1. a free-standing (211) film of 5 cation layers cut from antipolar orthorhombic (Pbca) Hf0.5Zr0.5O2, indexed on a 10.0 × 5.2 × 5.1 Å cell, Hf and Zr in alternate planes, at -3% biaxial strain, bare: one-shot HSE06 on r²SCAN+rVV10 orbitals and geometries (remark: not checked against measurements; the k-mesh can miss a band edge) electron affinity from the bulk band edge for the surface with the higher vacuum level 2.73 eV, bulk-based EA of the surface with the lower E_vac 2.07 eV